Simulation summary

r²SCAN with spin–orbit coupling gives orthorhombic InO₂H (Pnnm) a spin-orbit-induced spin splitting in the valence band of 0.00 meV, a valence-band spin-splitting strength αv of 0.00 eV Å, a spin splitting of the conduction band of 0.00 meV and a conduction-band spin-splitting coefficient α of 0.00 eV Å.
r²SCAN shifted to the HSE06 gap gives monoclinic NpF₄ (C2/c) a direct optical absorption onset E_onset at 1 μm⁻¹ of 3.91 eV, a calculated absorption onset energy minus bandgap of 0.02 eV, a direct optical absorption onset E_onset at 10 μm⁻¹ of 6.79 eV, a direct optical absorption coefficient α at λ = 589 nm of 0.00 per μm and an ideal PCE at 0.5 μm absorber thickness (direct transitions only) of 0.1 %.
HSE06 gives rhombohedral Ba₂Mn(BO₃)₂ (R3̄m) a calculated minimum direct energy gap of 5.06 eV.
r2SCAN gives trigonal Cs₂SF₆ (P3̄m1) a hole eff. mass (ab plane) of 10 mₑ.
HSE06 gives orthorhombic RbMoO₂(AsO₄) (Fddd) a calculated minimum direct energy gap of 4.20 eV and a calculated band-gap energy (incl. SOC) of 4.20 eV.
r2SCAN predicts that tetragonal ScMnFeB₂ (I4̄m2) has a volume per atom of 10.6 Å^3/atom.
r²SCAN+U gives monoclinic TiTaO₄ (P2₁/c) an E_hull of 0.0 meV per atom, a density of 7.09 g/cm3 and an E_form (SOC) of -3.233 eV atom⁻¹.
r²SCAN+rVV10 predicts that C6H8N10S2Zn (P-1) has a hydrogen 1s occupation number per atom of 0.6, a centroid of the occupied H 1s PDOS (E_VBM = 0) of -7.60 eV, a sulfur 3p occupation number per atom of 3.8 and a centroid of the occupied S 3p PDOS (E_VBM = 0) of -3.87 eV.
When V2O5 (Pmmn) is measured, the refractive index is 2.42 and the electronic permittivity is 4. r²SCAN shifted to the HSE06 gap predicts that orthorhombic V₂O₅ (Pbam) has a long-wavelength refractive index of 2.31, an ε∞ of 5.32, a refractive index at a wavelength of 589 nm of 2.47, a long-wavelength Δn of 0.233, a birefringence (λ = 589 nm) of 0.343 and a direct optical absorption onset E_onset at 1 μm⁻¹ of 3.13 eV.
r²SCAN with spin–orbit coupling gives tetragonal Cr₅Ta₃N₄ (P4mm) a MAE density of 2.39 MJ/m³, a magnetocrystalline anisotropy energy of 0.39 meV per magnetic atom and a spin magnetisation of 0.14 T.
r²SCAN+rVV10 gives rhombohedral C₆H₁₈B₃Cl₆N₃Si₃ (R3c) a B-site Vzz of 3.15 ×10²¹ V/m², a ηQ(B) of 0.08, an abs(CQ) for B of 3.09 MHz and a maximum boron nuclear quadrupole resonance (NQR) frequency of 1.55 MHz.
r²SCAN+rVV10 predicts that orthorhombic Rb₃VO₂S₂ (Fmm2) has a ΔEf of -1.89 eV atom⁻¹.
r2SCAN predicts that AuGaSn (P-1) has a N_5d(EF) of Au in states/(eV·Au atom) of 0.084, a N_4s(EF) of Ga in states/(eV·Ga atom) of 0.071, a N_4p(EF) of Ga in states/(eV·Ga atom) of 0.27, a N_5s(EF) of Sn in states/(eV·Sn atom) of 0.085 and a N_5p(EF) of Sn in states/(eV·Sn atom) of 0.33.
r²SCAN shifted to the HSE06 gap gives monoclinic CsK₂AsF₆ (P2₁/c) a long-wavelength refractive index of 1.54, an ε∞ of 2.38, a refractive index at a wavelength of 589 nm of 1.56, a long-wavelength Δn of 0.005, a birefringence (λ = 589 nm) of 0.006 and an Abbe's number of 40.
r2SCAN predicts that rhombohedral MgZrO₃ (R3̄) has a hole eff. mass (ab plane) of 4.0 mₑ and a mh* (∥ c) of 3.4 mₑ.
r2SCAN predicts that orthorhombic Mg₂MnGaN₄ (Pmn2₁) has a nearest-neighbour Mn–N distance of 1.76 angstrom, a nearest-neighbour Ga–N distance of 1.92 angstrom and a nearest-neighbour Mg–N distance of 2.04 angstrom.